DFT results

boron nitride in No. 216, C–C defect pair (CN–CN), charge +1, spin 1/2, about C2v symmetry, nucleus: N with 4 B at 1.51 to 1.59 Å, 2.74 Å from the atom with the most spin, mean of 4 alike by HSE06 hybrid DFT → principal component of A(¹⁴N) with the smallest absolute value -0.01 MHz, principal component of A(¹⁴N) with the second-largest magnitude -0.08 MHz, A(¹⁴N) principal value (largest in magnitude) 4.17 MHz, core polarisation term of the ¹⁴N isotropic HFCC -1.29 MHz
wurtzite AlN in P63mc, Se on N's site, charge 0, spin 1/2, about Cs symmetry, nucleus: N with 4 Al at 1.88 to 1.89 Å, 1.89 Å from the atom with the most spin by HSE06 hybrid DFT → principal component of A(¹⁴N) with the smallest absolute value 23.6 MHz, principal component of A(¹⁴N) with the second-largest magnitude 23.7 MHz, A(¹⁴N) principal value (largest in magnitude) 27.5 MHz, core polarisation term of the ¹⁴N isotropic HFCC -0.62 MHz